Simulation summary

Q: What does HSE06 on r2SCAN geometries give for an O atom (bonded to 2 Ga and 1 Zn; 3.78 Å from the defect) at interstitial H (charge -1; as a hydroxyl; nearest metals Ga at 2.3 Å, In at 2.6 Å, Zn at 3.0 Å, Ga at 3.1 Å and In at 3.1 Å) in InGaZnO4 in a low-density amorphous state at 4.75 g/cm³ (remark: such values missed their lab check; a learned potential made the glass; metals trap two of the electrons, and in HSE06 such forms are almost never as stable as charge +1)?
A: The C_Q (e²qQ/h) of ¹⁷O is 6.07 MHz.